Calculated properties

PBE predicts that Ti₂OsSi (space group F4̄3m) has a ρ of 8.99 g/cm3, an energy above the convex hull of competing phases of 255 meV/atom, a cohesive energy (E_coh) of 6.38 eV/atom and a DOS(EF) of 0.57 per eV per atom. r2SCAN+rVV10 gives ErYN₂ (space group R3̄m) a ρ of 8.28 g/cm3 and an energy above the convex hull of competing phases of 2 meV/atom.